crystal & space group & case & method & remark & mean electron effective mass [m_e] & experiment \\
\hline
sulphur & P3$_{2}$21 & +1.5% biaxial strain parallel to (0001) & r2SCAN+D3(BJ) & - & 0.68 & - \\
GeSi$_{2}$N$_{4}$ & Pm & +3% biaxial strain parallel to (001) & GFN1-xTB (tight binding) & - & 0.80 & - \\
zinc-blende hafnium monocarbide & - & uniaxial strain ∥ [001]: -1.5% & GLLB-SC & doubtful & 0.53 & - \\
brookite (titania) & - & uniaxial strain ∥ [010]: +1.5% & GFN1-xTB (tight binding) & doubtful & 2.84 & unstrained TiO2 (anatase, I41/amd): electron mass = 1 m_e (single crystal) \\
cubic perovskite cesium cadmium fluoride & Pm$\bar{3}$m & uniaxial strain ∥ [001]: +1.2% & PBE & - & 0.41 & - \\
BaAl2ZrO6 & R32 & - & PBEsol & doubtful & 1.09 & - \\
Ba$_{2}$BiTaO$_{6}$ & R$\bar{3}$ & - & PBE & - & 0.49 & - \\
LiAuCl$_{2}$ & R$\bar{3}$m & using the LiAgCl$_{2}$ cell parameters & PBE+D3(BJ) & - & 0.36 & - \\
SrCaHf$_{2}$O$_{6}$ & P4/mmm & - & PBE & - & 0.50 & - \\
cubic strontium stannate & - & - & PBE+U & - & 0.20 & - \\
LiCr$_{2}$InF$_{8}$ & I422 & -1.2% biaxial strain parallel to (001) & PBE & - & 0.73 & - \\
LaBiAl$_{2}$O$_{6}$ & P$\bar{3}$m1 & using the LaYAl$_{2}$O$_{6}$ cell parameters & r2SCAN & - & 0.49 & - \\